ZrB (space group Pnma) / r²SCAN (remark: metallic, and in good metals electrons carry most of the heat) / bulk/shear modulus ratio: 1.22 / longitudinal wave speed cL: 7.70 km s⁻¹ / transverse elastic wave velocity vt: 4.81 km s⁻¹ / average sound velocity: 5.30 km s⁻¹ / ΘD: 661 K / amorphous limit of the lattice thermal conductivity: 1.7 W/(m K)
Hf3PN (space group Cmcm) / r²SCAN (remark: metallic, and in good metals electrons carry most of the heat) / bulk/shear modulus ratio: 1.62 / longitudinal wave speed cL: 5.31 km s⁻¹ / transverse elastic wave velocity vt: 3.09 km s⁻¹ / average sound velocity: 3.43 km s⁻¹ / ΘD: 411 K / amorphous limit of the lattice thermal conductivity: 1.0 W/(m K)
CrNi (space group P4/mmm) / r²SCAN (remark: metallic, and in good metals electrons carry most of the heat) / bulk/shear modulus ratio: 1.52 / longitudinal wave speed cL: 6.16 km s⁻¹ / transverse elastic wave velocity vt: 3.65 km s⁻¹ / average sound velocity: 4.04 km s⁻¹ / ΘD: 530 K / amorphous limit of the lattice thermal conductivity: 1.5 W/(m K)
L12 Mn3Rh / r²SCAN (remark: metallic, and in good metals electrons carry most of the heat) / bulk/shear modulus ratio: 1.62 / longitudinal wave speed cL: 5.41 km s⁻¹ / transverse elastic wave velocity vt: 3.15 km s⁻¹ / average sound velocity: 3.49 km s⁻¹ / ΘD: 431 K / amorphous limit of the lattice thermal conductivity: 1.1 W/(m K)